Crystal & Symmetry & Case & Functional & Remark & Result \\
\hline
RbAgSe & P6$_{3}$/mmc & - & PET-MAD-S 1.6 (machine-learned potential) & - & formation enthalpy -0.83 eV/atom \\
K$_{2}$HfH$_{6}$ & P-62m & - & DFT-PBEsol & - & single-crystal elastic constant C13 12.26 GPa; single-crystal elastic constant C33 123.4 GPa; single-crystal elastic constant C44 18.90 GPa; Poisson's ratio (Hill) 0.238; polycrystalline longitudinal sound velocity 4.285 km/s; polycrystalline shear wave velocity 2.511 km/s \\
HfPtS$_{2}$Se$_{2}$ & P-3m1 & - & r²SCAN+SOC & doubtful: it includes the strain energy of another functional's geometry & formation enthalpy -1.13 eV/atom \\
Ti$_{3}$NbSi$_{2}$ & Cmmm & - & DFT-PBEsol & - & average DOS within approximately ±0.2 eV of the Fermi level 0.800 states/eV per atom; VRH shear modulus G 60.93 GPa; Young's modulus E in the Hill approximation 161.4 GPa; direction-averaged Drude plasma frequency 3.431 eV; product of resistivity and electron mean free path, averaged over directions 12.52 10⁻¹⁶ Ω m²; Poisson's ratio (Hill) 0.324 \\
MnIn2S2Se2 & P1 & - & DFT (r2SCAN) & - & harmonic average of the effective mass of holes over crystal directions 0.430 m_0; largest local magnetic moment (spin contribution) 4.360 μ_B \\
Ba$_{4}$BiSb$_{3}$O$_{10}$ & P1 & - & HISS & - & calculated band gap E$_{g}$ 3.12 eV \\
Ba$_{3}$B$_{2}$Ti$_{3}$O$_{12}$ & P-62m & +0.8% (0001) biaxial strain & hybrid DFT (HSE06) & - & calculated band gap E$_{g}$ 3.76 eV \\
Hf$_{2}$TaCN$_{2}$ & I4mm & - & DFT (r2SCAN) & - & average DOS within approximately ±0.2 eV of the Fermi level 0.262 states/eV per atom; direction-averaged Drude plasma frequency 6.781 eV; basal-plane Drude plasma energy ħω_p 7.938 eV; Drude plasma frequency for light polarized along c 3.456 eV; product of resistivity and electron mean free path, averaged over directions 9.532 10⁻¹⁶ Ω m²; basal-plane ρλ 7.204 10⁻¹⁶ Ω m² \\
BaSrMgP2 & Cmc21 & - & PBE0 & - & volume per atom 28.4 Å³/atom \\
Lu$_{2}$HfN$_{3}$ & P-3m1 & using the Y$_{2}$HfN$_{3}$ cell parameters & PET-OMat-S (machine-learned potential) & - & minimum optical phonon frequency ω$_{min}$ at the Γ point (imaginary modes negative) 85.84 cm-1 \\
NaAuS2 & C2/m & - & DFT (r2SCAN) & - & CBM effective mass 0.25 m_0 \\
SnZnSe2 & P63mc & on the lattice of SnZnS2 & rVV10 & without LO-TO splitting & highest-frequency Γ mode without LO–TO splitting 262 cm-1 \\